DFT-PBEsol gives Pd2NiAu3Sn6 (No. 12) a cell volume per atom of 20.3 Å^3/atom.